Computed values

PET-OMAD-S (machine-learned potential) predicts that Ge1 N8 Si3 Zn4 in No. 81 has a frequency of the lowest Γ-point optical mode (negative values denote imaginary frequencies) of 140.5 cm⁻¹.

DFT-PBE gives Hf1 Mo1 O5 in No. 107 a computed smallest valence-to-conduction band gap at the same k-point of 0.844 eV.